When intermetallic SrCaNi₈Sn₄ (I422, No. 97) is calculated with hybrid DFT (HSE06), the near-Fermi-level density of states (DOS, window half-width ≈ 0.4 eV) is 0.401 states/eV per atom.

When Mn5B6 (Cmmm) (no spin) is calculated with hybrid DFT (HSE06), the near-Fermi-level density of states (DOS, window half-width ≈ 0.4 eV) is 0.395 states/eV per atom and the energy referenced to the solution from a ferromagnetic initial guess is 1226 meV per Mn atom.

When Y₃PS₂ (C2/m, No. 12) (Immm order) is calculated with DFT (r2SCAN), the near-Fermi-level density of states (DOS, window half-width ≈ 0.4 eV) is 0.358 states/eV per atom.

We ran DFT (r2SCAN) on magnesium cadmium boride (MgCdB₄) (Pmma, No. 51) and found that its near-Fermi-level density of states (DOS, window half-width ≈ 0.4 eV) is 0.215 states/eV per atom and its relative energy vs. Pmmm ordering is 6.091 meV/atom.

When platinum nickel germanide (Pt₃Ni₄Ge₄) (P3m1, No. 156) is calculated with vdW-DF3-opt2, the near-Fermi-level density of states (DOS, window half-width ≈ 0.4 eV) is 0.453 states/eV per atom.

We ran BEEF-vdW on intermetallic HfPd₆Ag (Amm2, No. 38) and found that its near-Fermi-level density of states (DOS, window half-width ≈ 0.4 eV) is 0.765 states/eV per atom.

When titanium cobalt germanide (TiCo₆Ge₆) (P6/mmm, No. 191) (-1.5% uniaxial strain along [0001]) is calculated with optB88-vdW, the near-Fermi-level density of states (DOS, window half-width ≈ 0.4 eV) is 0.735 states/eV per atom.

We ran DFT (r2SCAN) on SnGa₂NiAg₂La₃ (Amm2, No. 38) and found that its near-Fermi-level density of states (DOS, window half-width ≈ 0.4 eV) is 0.612 states/eV per atom.

We ran DFT (r2SCAN) on molybdenum ruthenium iridium oxide (MoRuIrO₆) (P3̄m1, No. 164) (at 2 GPa) and found that its near-Fermi-level density of states (DOS, window half-width ≈ 0.4 eV) is 0.263 states/eV per atom, its spin polarization near the Fermi level is -7.13 % and its largest local magnetic moment (spin contribution) is 1.777 μ_B.

When In₁₂C₂P₃N (P1, No. 1) (-1.2% biaxial strain in the (001) plane) is calculated with DFT (r2SCAN), the near-Fermi-level density of states (DOS, window half-width ≈ 0.4 eV) is 0.242 states/eV per atom, the strain-induced change in total energy is 1.586 meV/atom and the average in-plane stress (tensile positive) is -1.094 GPa.

We ran GAM on intermetallic Pd₂Cu₁₃ (P1̄, No. 2) and found that its near-Fermi-level density of states (DOS, window half-width ≈ 0.4 eV) is 0.310 states/eV per atom.

When intermetallic MnCo₁₅ (Pm3̄m, No. 221) is calculated with DFT-PBEsol, the near-Fermi-level density of states (DOS, window half-width ≈ 0.4 eV) is 1.456 states/eV per atom, the spin polarization near the Fermi level is -71.02 % and the largest local magnetic moment (spin contribution) is 2.816 μ_B.